{"formula": "Hf-Pt-Cu compound HfPtCu2", "sg": "No. 123", "xc": "OFR2", "ΔHf [eV atom⁻¹]": -0.34}